Q: What does r2SCAN+rVV10 give for a Pbcn HfO2 (001) slab in vacuum (4 cation layers) (indexed on a 4.9 × 5.7 × 5.2 Å cell, bare) (remark: not checked against measurements)?
A: The average cation Bader charge in cation layer 1 from the surface (averaged over both surfaces) is 2.59 e and the average cation Bader charge in cation layer 2 from the surface (averaged over both surfaces) is 2.66 e.

Task: estimate the r2SCAN+rVV10 result for an isolated slab with 6 metal-atom layers built from bulk antipolar Pbca ZrO2 in the (001) orientation (indexed on a 10.1 × 5.3 × 5.1 Å cell, at -3% biaxial strain, bare) (remark: not checked against measurements).
Answer: average cation Bader charge in cation layer 1 from the surface (averaged over both surfaces) 2.59 e, average cation Bader charge in cation layer 2 from the surface (averaged over both surfaces) 2.67 e and average cation Bader charge in cation layer 3 from the surface (averaged over both surfaces) 2.67 e

Q: What does r2SCAN+rVV10 give for an m-Hf0.5Zr0.5O2 (001) slab in vacuum (P21/c, 6 cation layers) (Hf and Zr in alternate planes, with 1 HF taken up on each face per 27 Å² cell) (remark: not checked against measurements; sensitive to the arrangement of H)?
A: The average cation Bader charge in cation layer 1 (counted from the surface with the higher vacuum level) is 2.66 e, the average cation Bader charge in cation layer 2 (counted from the surface with the higher vacuum level) is 2.66 e, the average cation Bader charge in cation layer 3 (counted from the surface with the higher vacuum level) is 2.66 e, the average cation Bader charge in cation layer 4 (counted from the surface with the higher vacuum level) is 2.66 e, the average cation Bader charge in cation layer 5 (counted from the surface with the higher vacuum level) is 2.66 e and the average cation Bader charge in cation layer 6 (counted from the surface with the higher vacuum level) is 2.66 e.